DFT results

Calculations on C on Al's site next to Ge on Al's site in alpha-Al2O3 in R-3c (charge +1, spin 1/2, about C3 symmetry, nucleus: O with 4 Al at 1.84 to 1.97 Å, 2.57 Å from the atom with the most spin, mean of 3 alike) with DFT-HSE06 yield a Np↑ − Np↓ in the atom's PAW sphere of 0.010 electrons.
Calculations on a Sn atom occupying a Hf lattice site paired with the O self-interstitial in m-HfO2 (charge -1, spin 1/2, about C1 symmetry, nucleus: O with 3 Hf at 2.04 to 2.14 Å, 2.5 Å from the atom with the most spin) with DFT-HSE06 (remark: this charge is never the stable one) yield a Np↑ − Np↓ in the atom's PAW sphere of 0.030 electrons.